| compound | space group | theory | density of states within about 0.2 eV of the Fermi energy [states/eV per atom] | mean Fermi speed [10⁵ m/s] |
|---|---|---|---|---|
| NiB | Cmcm | revPBE | 0.286 | 4.542 |